Simulation summary

PBEsol + Kubo-Greenwood gives randomly placed V vacancies in VSi2 [P6222] (5.8 per 100 lattice sites, or 17% of the V sites, atoms at rest, averaged over directions) (remark: not checked against measurements; the host has few or slow carriers, so it may be off severalfold) an electrical resistivity in the T → 0 limit of 220 μΩ cm and a specific residual resistivity of the defects ρ$_{0}$/c of 38 μΩ cm per % of sites.
LDA + Kubo-Greenwood on PBEsol geometries predicts that randomly placed Si atoms on W sites in WSi2 [I4/mmm] (12.2 per 100 lattice sites, or 37% of the W sites, atoms at rest, averaged over directions) (remark: not checked against measurements; the host has few or slow carriers, so it may be off severalfold; the lattice partly rebuilt itself on relaxing) has an electrical resistivity in the T → 0 limit of 176 μΩ cm and a specific residual resistivity of the defects ρ$_{0}$/c of 14 μΩ cm per % of sites.
LDA + Kubo-Greenwood on PBEsol geometries predicts that random vacancies on the Al sublattice of intermetallic Al$_{3}$Nb [I4/mmm] (D0₂₂-type, defect concentration 4% on the aluminum sublattice, 3.1 per 100 sites overall, no phonons, direction-averaged) (remark: not checked against measurements; unreliable and perhaps mostly an artifact, as the method gives even the perfect crystal a sizable resistivity; the host has few or slow carriers, so it may be off severalfold) has an electrical resistivity in the T → 0 limit of 153 μΩ cm and a specific residual resistivity of the defects ρ$_{0}$/c of 49 μΩ cm per % of sites.
r2SCAN + Kubo-Greenwood on PBEsol geometries gives randomly placed Al atoms on Ru sites in Ru2Al3 [I4/mmm] (6.0 per 100 lattice sites, or 15% of the Ru sites, atoms at rest, averaged over directions) (remark: not checked against measurements) an electrical resistivity in the T → 0 limit of 196 μΩ cm and a specific residual resistivity of the defects ρ$_{0}$/c of 33 μΩ cm per % of sites.
PBEsol + Kubo-Greenwood predicts that Ru randomly substituted for Al in intermetallic RuAl [Pm-3m] (Al-site fraction 12%, overall site fraction 6.1/100, no phonons, direction-averaged) (remark: not checked against measurements; run without spin, though such a defect may be magnetic) has an electrical resistivity in the T → 0 limit of 53.0 μΩ cm and a specific residual resistivity of the defects ρ$_{0}$/c of 8.6 μΩ cm per % of sites.
PBEsol + Kubo-Greenwood predicts that random vacancies on the Ni sublattice of nickel silicide NiSi$_{2}$ [Fm-3m] (Ni-site fraction 36%, overall site fraction 12.1/100, no phonons, direction-averaged) (remark: not checked against measurements) has an electrical resistivity in the T → 0 limit of 71.3 μΩ cm and a specific residual resistivity of the defects ρ$_{0}$/c of 5.9 μΩ cm per % of sites.
PBEsol + Kubo-Greenwood gives random vacancies on the Hf sublattice of intermetallic HfAl [Cmcm] (Hf-site fraction 12%, overall site fraction 6.2/100, no phonons, direction-averaged) (remark: not checked against measurements) an electrical resistivity in the T → 0 limit of 140 μΩ cm and a specific residual resistivity of the defects ρ$_{0}$/c of 22 μΩ cm per % of sites.
r2SCAN + Kubo-Greenwood on PBEsol geometries predicts that O randomly substituted for C in tantalum carbide TaC [Fm-3m] (C-site fraction 24%, overall site fraction 12.0/100, no phonons, direction-averaged) (remark: not checked against measurements) has an electrical resistivity in the T → 0 limit of 83.9 μΩ cm and a specific residual resistivity of the defects ρ$_{0}$/c of 7.0 μΩ cm per % of sites.